Computed values

r²SCAN gives the O vacancy in W(110)/a-HfO2/W(110) with Δn_O = +6.2 nm⁻² (distance to the outermost electrode plane 1.4 Å, interface 2, neighbours: 1 Hf, 3 W, sheet density 8.8×10¹³ cm⁻²) (remark: one site in one model) a change in the electrode's Bader electron count caused by the defect of 1.12 and a minimum W–W separation across the vacancy of 2.64 Å. r²SCAN predicts that extra B atom at an interstitial site in an Mo(110)/a-Al2O3/Mo(110) sandwich (distance to the outermost electrode plane 1.6 Å, interface 1, sheet density 8.9×10¹³ cm⁻²) (remark: one site in one model) has a change in the electrode's Bader electron count caused by the defect of -0.88, a length of the shortest bond formed by the B atom, with Al of 2.14 Å and a Bader charge of the B atom of -2.16 e. r²SCAN gives Si on Hf's site in a stack of monoclinic HfO2(010) between TiN(001) electrodes (3.1 Å from the electrode's outer plane at interface 1, in the monoclinic HfO2, at a site bonded to 7 O, 9.4×10¹³ per cm²) (remark: one site in one model; includes another atom's leaving its site) a change in the electrode's Bader electron count caused by the defect of 0.06, a length of the shortest bond formed by the Si atom, with O of 1.61 Å and a Bader charge of the Si atom of 3.32 e. r²SCAN predicts that an O vacancy in a TaN(001)/monoclinic HfO2(001)/TaN(001) stack (within the monoclinic HfO2 layer, d = 6.2 Å from the electrode's outermost plane, interface 2, 3 Hf neighbours, 7.5×10¹³ cm^-2) (remark: one site in one model; unstable Bader basins) has a change in the electrode's Bader electron count caused by the defect of 0.00. r²SCAN gives F on O's site in a stack of amorphous HfO2 between Ti3AlC(001) electrodes (1.8 Å from the electrode's outer plane at interface 1, at a site bonded to 1 Al + 2 Hf, 7.2×10¹³ per cm²) (remark: one site in one model) a change in the electrode's Bader electron count caused by the defect of 0.28, a length of the shortest bond formed by the F atom, with Al of 1.95 Å and a Bader charge of the F atom of -0.93 e. LAK predicts that O vacancy (V_O) in an MIM stack of amorphous Al2O3 with TaN(001) electrodes, 4.8 more O atoms/nm² (5.7 angstrom from the electrode's outer atomic plane at interface no. 2, inside non-crystalline Al2O3, bonding partners 3 Al, 8.0×10¹³ per square centimetre) (remark: one site in one model; unstable Bader basins) has a change in the electrode's Bader electron count caused by the defect of -0.01. r²SCAN gives oxygen vacancy defect in a monoclinic-phase ZrO2(010) capacitor with top and bottom TiN(001) electrodes and 5.5 more oxygen atoms per nm² (distance to the outermost electrode plane 2.0 Å, interface 2, neighbours: 1 Ti, 2 Zr, sheet density 9.2×10¹³ cm⁻²) (remark: one site in one model; the defect moves or rebonds away from this site) a change in the electrode's Bader electron count caused by the defect of 0.99 and a distance between the closest Ti and Zr atoms across the vacancy of 3.51 Å. LAK predicts that substitutional La_Si in the a-SiO2-based stack between Mo(110) electrodes, O excess 1.8 nm⁻² (3.9 angstrom from the electrode's outer atomic plane at interface no. 1, inside non-crystalline SiO2, bonding partners 4 O, 8.9×10¹³ per square centimetre) (remark: one site in one model; the defect moves or rebonds away from this site) has a change in the electrode's Bader electron count caused by the defect of -0.44 and a Bader charge of the La atom of 2.21 e. HSE gives an O vacancy in a stack of orthorhombic Hf0.5Zr0.5O2 between W(001) electrodes with 6.0 more O per nm² (distance to the outermost electrode plane 2.1 Å, interface 1, neighbours: 1 W, 2 Zr, sheet density 7.5×10¹³ cm⁻²) (remark: one site in one model) a change in the electrode's Bader electron count caused by the defect of 0.94. HSE predicts that the H_O substitutional defect in an Pt(111)/amorphous HfO2/Pt(111) metal-insulator-metal stack (distance to the outermost electrode plane 1.9 Å, interface 1, neighbours: 2 Hf, 1 Pt, sheet density 9.9×10¹³ cm⁻²) (remark: one site in one model; the defect moves or rebonds away from this site; run without spin) has a change in the electrode's Bader electron count caused by the defect of 1.41 and a Bader charge of the H atom of 0.55 e. LAK predicts that the Ti-for-Hf substitution in a metal-insulator-metal structure (TiN(111) electrodes, orthorhombic Hf0.5Zr0.5O2, 5.6 excess O per nm²) (7-fold O-coordinated site in o-Hf0.5Zr0.5O2, 3.0 Å from the outer electrode plane at interface 1, 6.3×10¹³ cm⁻²) (remark: one site in one model) has a change in the electrode's Bader electron count caused by the defect of -0.43 and a Bader charge of the Ti atom of 1.82 e. r²SCAN predicts that an O vacancy in a stack of amorphous HfO2 and amorphous SiO2 between TiN(001) electrodes with 1.7 more O per nm² (4.1 Å from the electrode's outer plane at interface 2 (with the amorphous SiO2), in the amorphous SiO2, at a site bonded to 2 Si, 8.6×10¹³ per cm²) (remark: one site in one model) has a change in the electrode's Bader electron count caused by the defect of 0.02 and a minimum Si–Si separation across the vacancy of 2.41 Å. r²SCAN predicts that N on O's site in a stack of amorphous SiO2 between Ru(0001) electrodes with 1.1 more O per nm² (1.2 Å from the electrode's outer plane at interface 1, at a site bonded to 1 Ru + 1 Si, 10.5×10¹³ per cm²) (remark: one site in one model; the defect moves or rebonds away from this site) has a change in the electrode's Bader electron count caused by the defect of -0.17, a length of the shortest bond formed by the N atom, with Si of 1.74 Å and a Bader charge of the N atom of -1.50 e. HSE gives substitutional F_O in the a-SiO2-based stack between TaN(001) electrodes, O excess 4.0 nm⁻² (distance to the outermost electrode plane 2.5 Å, interface 1, neighbours: 1 Si, 1 Ta, sheet density 8.0×10¹³ cm⁻²) (remark: one site in one model) a change in the electrode's Bader electron count caused by the defect of 0.52 and a Bader charge of the F atom of -0.88 e. LAK predicts that the O vacancy in Mo(110)/m-HfO2(010)/Mo(110) with Δn_O = +5.6 nm⁻² (within the monoclinic HfO2 layer, d = 4.4 Å from the electrode's outermost plane, interface 1, 4 Hf neighbours, 9.4×10¹³ cm^-2) (remark: one site in one model) has a change in the electrode's Bader electron count caused by the defect of 0.01. HSE predicts that Cl at O's lattice site in an m-HfO2(001) stack between TaC(001) electrodes (distance to the outermost electrode plane 2.3 Å, interface 1, neighbours: 2 Hf, 1 Ta, sheet density 7.5×10¹³ cm⁻²) (remark: one site in one model) has a change in the electrode's Bader electron count caused by the defect of 0.51 and a Bader charge of the Cl atom of -0.71 e.